Computed values

Formula  Space group  System  experiment  Theory  Remark  Result
CuAu-I AlGaAs₂  -  interstitial fluorine (Fᵢ), ordered phase of the alloy  -  r2SCAN with HSE06 band edges  a lower state may be missing  E(+/-) - E_VBM 0.15 eV; E_CBM - E(+/-) 1.70 eV
beta-Si₃N₄  -  gold substituting for silicon (Au_Si), total spin moment of 2 μB in the +1 charge state and 1 μB in the 0 charge state  -  r2SCAN meta-GGA  the spin is unsure; this method missed its lab check  E(+/0) - E_VBM 0.01 eV; E_CBM - E(+/0) 4.97 eV
HfO2  Pca21  C on O's site, on the 4a site with 4 Hf + 3 O neighbours at a mean 2.33 Å  -  r2SCAN with HSE06 band edges  the host's gap may be too narrow  E(4+/3+) - E_VBM 2.61 eV; E_CBM - E(4+/3+) 3.47 eV; E(-/2-) - E_VBM 3.09 eV; E_CBM - E(-/2-) 3.00 eV
Si-I  -  substitutional iron impurity (Fe_Si), total spin moment of 3 μB in the +1 charge state and 4 μB in the 0 charge state  Si (Fd-3m): defect level above the valence band = 0.4 eV (for Fe, donor), defect level below the conduction band = 0.72 eV (for Fe, 300 K, donor)  HSE06 hybrid DFT  the spin is unsure  E(+/0) - E_VBM 0.10 eV; E_CBM - E(+/0) 1.04 eV
2H-WSe2  P63/mmc  interstitial Ru  -  r2SCAN+rVV10 with HSE06 band edges  a lower state may be missing; less sure for a partly filled d or f shell  E(+/0) - E_VBM 0.54 eV; E_CBM - E(+/0) 0.97 eV; E(0/-) - E_VBM 0.92 eV; E_CBM - E(0/-) 0.58 eV
periclase (MgO)  -  palladium substituting for magnesium (Pd_Mg)  -  r2SCAN with HSE06 band edges  less sure for a partly filled d or f shell; the host's gap may be too narrow  E(-/2-) - E_VBM 5.96 eV; E_CBM - E(-/2-) 0.58 eV
2H-WS2  P63/mmc  B on W's site  -  HSE06 hybrid DFT  not checked against measurements  E(0/-) - E_VBM 0.34 eV; E_CBM - E(0/-) 1.25 eV; E(-/2-) - E_VBM 1.12 eV; E_CBM - E(-/2-) 0.47 eV
wurtzite BeO  -  carbon substituting for oxygen (C_O)  -  DD-RSH-CAM  the host's gap may be too wide  E(-/2-) - E_VBM 6.46 eV; E_CBM - E(-/2-) 5.21 eV
Pt vacancy in freestanding monolayer 1T-PtS₂  -  -  -  rev-vdW-DF2  such values missed their lab check  E(0/-) - E_VBM 1.65 eV; E_CBM - E(0/-) 0.11 eV; defect level ε(0/-1) with respect to the vacuum level -4.91 eV
substitutional Cu on the S site in freestanding 2H-MoS₂ monolayer  -  -  -  dielectric-dependent range-separated hybrid r2SCAN  such values missed their lab check  E(+/0) - E_VBM 1.04 eV; E_CBM - E(+/0) 1.71 eV; defect level ε(+1/0) with respect to the vacuum level -5.62 eV; E(0/-) - E_VBM 2.02 eV; E_CBM - E(0/-) 0.73 eV; defect level ε(0/-1) with respect to the vacuum level -4.64 eV
α-quartz SiO₂  #154  gold substituting for silicon (Au_Si), μ_tot(q = -2) = 1 μB, μ_tot(q = -3) = 0 μB, q = -2 in a metastable atomic configuration  -  HSE06 hybrid DFT  an unsure charge correction  E(2-/3-) - E_VBM 6.58 eV; E_CBM - E(2-/3-) 1.24 eV
3C-SiC  F-43m  Al on C's site  -  HSE06 hybrid DFT  a charge may not be stable; not checked against measurements  E(3+/2+) - E_VBM 0.72 eV; E_CBM - E(3+/2+) 1.50 eV; E(2+/+) - E_VBM 0.92 eV; E_CBM - E(2+/+) 1.31 eV